DFT results

According to hybrid DFT (HSE06), kieserite-type ZnSeO4·H2O(010) (terminated by half a layer of Zn over 2 O, from the bulk band edges) has an E_vac − E_VBM of 9.51 eV. At the DFT (r2SCAN) level, B6O(01-12) (R-3m) (terminated by B over 2 B, from the bulk band edges) shows an E_vac − E_VBM of 5.88 eV. At the hybrid DFT (HSE06) level, Bi2O2Se(103) (I4/mmm) (terminated by O over Bi, from the bulk band edges) shows an E_vac − E_VBM of 5.18 eV. In experiments on Bi2O2Se (I4/mmm), the ionisation energy is 5.1 eV (n-type, valence band level). According to r2SCAN+rVV10, patronite VS4(10-1) (terminated by S (out of 3 S) over 2 S (out of 3 S) and S, from the bulk band edges) has an E_vac − E_VBM of 5.29 eV.